Computed values

We ran ωB97M(2) with measured sublimation enthalpies on the reaction Ru(dmpd)2(g) + 39/2 O2(g) → Ru(s) + 14 CO2(g) + 11 H2O(g) (dmpd: 2,4-dimethylpentadienyl) (remark: the same calculation in ωB97M-V missed its lab check) and found that its change in enthalpy on reaction, ΔH, at 298 K is -84.16 eV.

When the gas-phase reaction SeH(NiPr2) → SeH(NHiPr) + propene is calculated with CCSD(T)//PBE0-D3(BJ) (remark: not checked against measurements), the H$_{TS}$ − H$_{reactants}$ at 298 K, single step is 259.1 kJ/mol.

We ran vdW-DF2 on ZrCl$_4$ on the bare copper (100) surface (molecular adsorbate, areal density 0.99 nm⁻²) and found that its shortest interfacial Zr-Cu bond, adsorbate Zr to substrate Cu is 2.58 Å.

When one Cu atom on free-standing pristine monolayer InSe is calculated with r2SCAN+rVV10 (remark: not checked against measurements; may not be converged), the energy barrier for passing through the monolayer from its lowest-energy site is 0.67 eV.

When the sixth transition state in the aqueous cleavage of the Si-N bond of Si(NH2)2F-NHSiH3 (a cluster model of silicon nitride) by HF with acetic acid (3 further explicit waters, etchant at 1 mol/L, its parts already together, associative path; at this point: Si-N breaks) is calculated with B3LYP-D4/C-PCM, the Si–N distance to the leaving group is 2.974 Å and the imaginary frequency (absolute value) is 73 1/cm.

We ran rev-vdW-DF2 on boron subphosphide (R$\bar{3}$m) and found that its V/N is 8.7 Å³/atom.

We ran r2SCAN on an In atom (bonded to 6 O at 2.12 to 2.24 Å) in amorphous InGaZnO$_4$ generated with a cooling rate of 3 K/ps (quenched sample no. 4, free of defects) (remark: such values missed their lab check, which had only other elements; a learned potential made the glass) and found that its C_Q (e²qQ/h) of ¹¹⁵In is 103 MHz and its quadrupolar asymmetry parameter η$_Q$ is 0.74.

We ran HSE06 on one H sitting in an O vacancy of amorphous Ga-Zn oxide having Ga:Zn = 5:1 (4-site average, local environment 2 Ga + 1 Zn) (remark: a learned potential made the glass; not checked against measurements) and found that its lowest barrier for a single H hop between metal atoms, charge state +1 is 1.97 eV.

When a Pca2_1 HfO$_2$ (001) slab in vacuum (6 cation layers) (c as the polar axis, biaxial strain of +3%, OH⁻/H⁺ adsorbed on the positive/negative polar surfaces, 1 each per 28 Å²) is calculated with LDA on r2SCAN+rVV10 geometries (remark: not checked against measurements; rough, as the bare film leaves this phase), the total-energy change per pair of compensating surface charges, relative to the bare film, with H$_2$O consumed (negative if favored) is -0.629 eV.

When the gas-phase reaction Zr(nBu)(NMe2)3 → Zr(NMe2)3 + nBu is calculated with PBE0-D3(BJ), the r(Zr-C), leaving ligand, reactant geometry is 2.271 Å, the total Wiberg-Mayer bond order to the leaving ligand is 0.77, the relaxed force constant of the cleaved bond, before cleavage is 157 N/m, the QTAIM charge of the leaving ligand in the reactant is -0.58 e and the vertical electronic dissociation energy (unrelaxed fragments) is 338 kJ/mol.

When interstitial carbon in the asymmetric (2 $\bar{3}$ 5)/($\bar{1}$ 0 $\bar{1}$) boundary with 104° misorientation in MnP-structured NiSi (site at rank 2 of 147 in descending stability according to a machine-learned interatomic potential, solute atoms per area 0.79 nm⁻²) is calculated with PBEsol + Landauer transport (remark: the same calculation in r2SCAN missed its lab check on pure metals' clean boundaries; may depend on the cell's size; may not be converged), the solute-induced increase in specific grain boundary resistance is 0.5 fΩ m², the areal resistance is 2.35 fΩ m², the mean probability of electron backscattering into the (2 $\bar{3}$ 5) grain for incidence from that grain is 57.2 %, the mean probability of electron backscattering into the ($\bar{1}$ 0 $\bar{1}$) grain for incidence from that grain is 60.5 % and the specific Landauer conductance (per unit area) is 0.2499 ×10¹⁵ S/m².

We ran CCSD(T)//ωB97X-D3(BJ) on ion-pair production in the gas phase (e + NiCl$_2$(PH$_3$) → PH$_3$⁺ + NiCl$_2$⁻ + e) (remark: not checked against measurements) and found that its thermochemical onset at 0 K is 7.57 eV.

We ran HSE06-D3(BJ)//r2SCAN+rVV10 on tetrakis(ethylmethylamido)hafnium adsorbed on hydroxylated monoclinic ZrO2(-111), with 4.5 bridging OH per nm² (1.33 nm² cell) (remark: not checked against measurements; includes a rearrangement of the surface) and found that its adsorption energy for molecular (undissociated) adsorption, negative if favorable is -2.65 eV.

We ran HSE06 on r2SCAN+rVV10 geometries on rocksalt-structured GaN with substitutional Ge (18.8% of cation sites) and charge-compensating cation vacancies (6.25% of cation sites) (0 GPa, Ga$_{36}$Ge$_9$N$_{48}$ quasirandom supercell, single configuration) (remark: this method missed its lab check) and found that its theoretical energy gap (counting any defect levels) is 2.16 eV.

When the reaction Rh(acac)(CO)2* → Rh(acac)(CO)* + CO* on Rh(111) (acac: acetylacetonate) is calculated with RPBE//rev-vdW-DF2, the activation energy (E$_a$) relative to the adsorbed reactant state is 0.24 eV and the transition-state level on the energy profile, with the gas-phase reactant as zero is -0.44 eV.

When gaseous MoF4(OH)⁻ (triplet, anion of: tetrafluoro(hydroxo)molybdenum) is calculated with ωB97X-D3(BJ), the Mo Hirshfeld charge is 0.72 e, the least positive fluorine partial atomic charge (Hirshfeld) is -0.42 e, the most positive Hirshfeld charge on a single F atom is -0.32 e, the Hirshfeld charge on the OH ligand is -0.25 e, the Hirshfeld N$_α$ − N$_β$ for the Mo atom is 1.67 and the lowest Hirshfeld spin population on a single F atom is 0.05.

We ran PBE0-D3(BJ)/SMD//B3LYP-D4 on acid hydrolysis of the Si–O bond in Si(OH)$_3$-OZr(OH)$_3$ (zirconium silicate cluster model) with H$_3$O⁺ in aqueous solution (extra explicit waters: 3, etchant: 1 M, mechanism: associative) (remark: this method missed its lab check; the metal has fewer neighbors than in many solids, so may react far more easily than its film; the metal may hold too few waters; forms with a further bridge, which can be much lower, were left out) and found that its Gibbs free energy barrier at 25 °C (largest rise from the reactants or any preceding minimum) is 77.6 kJ/mol and its decadic logarithm of the Eyring–Polanyi rate per bond in s⁻¹ at 25 °C with etchant at 1 mol dm⁻³ is -0.8.

When substitutional defect (O$_2$)_Se in an unsupported 2H-MoSe$_2$ monolayer is calculated with r2SCAN+rVV10 + spin-orbit coupling (remark: such values missed their lab check), the E(+1/0) - E$_{VBM}$ is -0.35 eV, the donor ionization energy (+1/0) is 1.81 eV, the defect level ε(+1/0) with respect to the vacuum level is -5.83 eV, the acceptor ionization energy (0/-1) is 1.68 eV, the E$_{CBM}$ - E(0/-1) is -0.22 eV and the defect level ε(0/-1) with respect to the vacuum level is -3.80 eV.

When an O atom (neighbours Zn at 1.93 Å (which has 5 O), Zn at 1.95 Å (4 O), Zn at 1.97 Å (4 O)) in In-Ga-Zn oxide (amorphous, 2:1:2 metal atomic ratio) (quenched sample no. 4, free of defects) is calculated with r2SCAN ΔSCF (remark: not checked against measurements; a learned potential made the glass), the O 1s binding energy relative to the average for oxygen in the defect-free film is 0.02 eV.

We ran RPBE//rev-vdW-DF2 on the reaction acac* → CH3C(O)CHC(CH2)O* + H* on Al/Co-terminated CoAl(110) (acac: acetylacetonate) (remark: not checked against measurements) and found that its reaction energy E$_{rxn}$, non-interacting separate adsorbates is -0.24 eV.

When wurtzite ZnO with Li on 8.33% of the cation sites and compensating vacancies on 4.17% of the O sites (stress-free, one quasi-random Zn44Li4O46 cell) is calculated with PBEsol (remark: not checked against measurements), the c-axis longitudinal speed of sound under open-circuit conditions is 6.11 km/s.

When Zn(acac)* → Zn* + acac* on the Mo(110) surface (acac: acetylacetonate) is calculated with harmonic transition-state theory on rev-vdW-DF2 (remark: this method missed its lab check on barriers; no saddle, as the path falls straight to the products; a reactant or product has no intact minimum), the log10 k$_b$ (s⁻¹ per site, unit coverages) at 300 °C is 9.7.

We ran PBE0-D3(BJ)/SMD//B3LYP-D4 on the solution-phase reaction H$_3$PO$_4$ + GaCl$_2$(AsH$_2$)(H$_2$O) → P(O)(OH)$_2$(OGaCl$_2$(H$_2$O)) + AsH$_3$ (solvent: water) (in pure water, 1 M undissociated molecules, continuum solvation only) (remark: checked against only a few measurements) and found that its Gibbs free energy change for the reaction at 25 °C is -19.3 kJ/mol.

When gaseous CHF2CHF2 (name: 1,1,2,2-tetrafluoroethane) is calculated with binary-encounter-Bethe (BEB) theory on Hartree-Fock orbitals with an ωB97M-V threshold (remark: not checked against measurements; its ionization threshold is unsure), the total ionization cross section at an incident electron energy of 15 eV is 0.113 Å², the total ionization cross section at an incident electron energy of 20 eV is 0.601 Å², the total ionization cross section at an incident electron energy of 30 eV is 2.67 Å², the total ionization cross section at an incident electron energy of 50 eV is 5.35 Å², the total ionization cross section at an incident electron energy of 70 eV is 6.58 Å² and the total ionization cross section at an incident electron energy of 100 eV is 7.21 Å².

When adsorbed HCHO on silicon-terminated MoSi$_2$(10$\bar{1}$1) (hexagonal polymorph) is calculated with rev-vdW-DF2 (remark: this method missed its lab check), the energy of adsorption (negative = exothermic) is -1.91 eV and the ΔE$_{form}$ with CH$_4$, H$_2$O and H$_2$ gases as the energy reference is 0.43 eV.

We ran PBEsol (partly with r2SCAN force constants) + T-matrix and Boltzmann transport on Zn on a lattice site ($\mathrm{Zn_{C}}$) in carbon (Fd$\bar{3}$m) (charge state +1, 3 unpaired electrons, free-carrier scattering neglected, defect concentration 1 × 10²⁰ cm⁻³) (remark: the same calculation in r2SCAN missed its lab check on dopants that give free carriers; leaves out scattering by the defect's spin or reorientation; from a small supercell, whose images affect the defect strongly) and found that its phononic thermal conductivity k$_{ph}$ at 200 K is 928 W m⁻¹ K⁻¹, its phononic thermal conductivity k$_{ph}$ at 400 K is 519 W m⁻¹ K⁻¹ and its phononic thermal conductivity k$_{ph}$ at 600 K is 440 W m⁻¹ K⁻¹.

We ran LAK + Boltzmann transport with a constant mean free path on LaOs$_2$B$_2$ (Fddd) (crystal structure from r²SCAN, cell edges a, b, c in order of increasing length) (remark: the same calculation in r2SCAN missed its lab check; the mean Hall coefficient's sign depends on the scattering that is assumed; so anisotropic that a polycrystal's value can lie far from the mean) and found that its weak-field ordinary Hall coefficient at 295 K with the magnetic field along the a axis is -0.679 ×10⁻¹⁰ m³/C, its 295 K ordinary Hall coeff. (low field, B along b, − for electrons, + for holes) is 1.34 ×10⁻¹⁰ m³/C, its ordinary Hall coefficient R$_0$ in the low-field limit (T = 295 K, H ∥ c, negative for electrons) is 3.16 ×10⁻¹⁰ m³/C and its orientation-averaged normal Hall coefficient at 295 K (low field, negative for n-type conduction) is 1.27 ×10⁻¹⁰ m³/C.

When HfSi (Pnma) (0.2 at.% excess Si) is calculated with r2SCAN + transition-state theory with r2SCAN vibrations (remark: this method missed its lab check on diffusion in compounds; a lower path may exist), the E$_a$ of the formula-unit net-transport diffusivity (not tracer) at 300 °C, ∥ a is 4.19 eV, the base-10 logarithm of the formula-unit diffusion coefficient for net, non-tracer transport parallel to a, in cm²/s, at 100 °C is -60.4, the base-10 logarithm of the formula-unit diffusion coefficient for net, non-tracer transport parallel to a, in cm²/s, at 300 °C is -40.7, the base-10 logarithm of the formula-unit diffusion coefficient for net, non-tracer transport parallel to a, in cm²/s, at 400 °C is -35.2, the D$_0$,a(formula unit), net transport, not tracer is 0.0002 cm²/s and the activation volume for net-transport (non-tracer) diffusion of whole formula units along the a axis is 1.27 atomic volumes.

We ran harmonic transition-state theory on rev-vdW-DF2 on the reaction HBr* → Br* + H* on Mo/N-terminated β-Mo2N(001) (remark: this method missed its lab check on barriers; the saddle is mainly another motion than the bond's breaking) and found that its log10(k$_f$/s⁻¹) at 200 °C is 12.5, its log10(k$_f$/s⁻¹) at 300 °C is 12.6, its log10(k$_f$/s⁻¹) at 400 °C is 12.6, its log10 k$_b$ (s⁻¹ per site, unit coverages) at 300 °C is -6.9 and its log10 of the reactive sticking coefficient at 300 °C is 0.0.

We ran ωB97M-V//ωB97X-D3(BJ) on the gas-phase electron-impact dissociative ionization e + Fe(CO)$_3$(NH$_3$) → Fe(CO)$_3$⁺ + NH$_3$ + 2e (remark: not checked against measurements; far from the other functionals) and found that its thermochemical onset at 0 K is 7.83 eV.

We ran RPBE ΔSCF on r2SCAN+rVV10 geometries on an S atom (bonded to 2 C, and to Ti of the surface) of intact adsorbed thiophene on bare C54-TiSi2(001) (coverage 0.64 per nm²) (remark: its lab check passed, but had no case like this; the thin slab distorts; the surface is metastable, as it has a lower form) and found that its binding energy E$_b$ of the sulfur 2p3/2 level with respect to the Fermi energy after calibration to one experimental line is 163.32 eV.

We ran ωB97M-V/SMD//B3LYP-D4 on the aqueous Si(CH$_3$)(NH$_2$)$_2$-NHSiH$_3$ + HF + H$_3$O⁺ reaction (Si–N cleavage, SiCN cluster model) (3 extra explicit H2O, [preassociated etchant] = 1 M, associative mechanism) (remark: this method missed its lab check; the change with temperature is unreliable; probably overstates the barrier, as another protonated group would leave first; another path, with a much lower barrier, may be taken instead; ωB97M-V's Si-N barriers are far below those from measured etch rates) and found that its Gibbs free energy barrier at 80 °C (largest rise from the reactants or any preceding minimum) is 53.7 kJ/mol and its log10 k (Eyring, per bond, k in s⁻¹, 80 °C, 1 M preassociated etchant) is 4.9.